When the reaction PH3(g) → PH2* + H* (dissociative adsorption; PH2 goes to the Ga atom and H to the N atom) at two bonded surface atoms (bare Ga and bare N) on GaN(11-20) (clean surface) (cell area 1.14 nm²) is calculated with r2SCAN+rVV10 (remark: its k-points omit Γ, so the gap may be too wide), the theoretical energy gap of the unreacted thin slab including surface states is 3.10 eV, the theoretical electronic gap of the thin slab model with its surface states in the TS structure is 2.92 eV and the theoretical gap between the highest occupied and lowest unoccupied levels of the thin slab bearing the adsorbed products (surface states included) is 2.49 eV.
When the reaction N-SiH2(NEt2)* + N2H4 → N-SiH2(NHNH2)* + HNEt2 (co-reactant's ligand exchange; following N-H* + SiH2(NEt2)2 → N-SiH2(NEt2)* + HNEt2; the grafted Si is bonded to one NH of the surface) on β-phase Si<sub>3</sub>N<sub>4</sub>(0001) at coverages of 6.0 NH<sub>2</sub> nm⁻² and 6.0 NH nm⁻² (cell area 1.50 nm²) is calculated with HSE06-D3(BJ)//r2SCAN+rVV10, the theoretical energy gap of the unreacted thin slab including surface states is 4.20 eV, the position of the slab's highest filled level on the vacuum scale prior to the reaction step is -4.97 eV, the slab LUMO energy relative to vacuum before the reaction step is -0.77 eV, the theoretical electronic gap of the thin slab model with its surface states in the TS structure is 4.11 eV, the theoretical final-state band gap E<sub>g</sub> of the thin slab (with surface states, without any gas-phase product) is 4.33 eV and the E<sub>HOMO</sub> (slab, vs. vacuum, after reaction, any gas product removed) is -5.16 eV.